formula, space group, method, density [g/cm³], energy above competing phases [meV/atom], cohesive energy [eV/atom], states at Fermi level [per eV per atom]
ZrCuZn5, P4/mmm, DFT (r2SCAN), 7.24, 40, 2.62, 0.41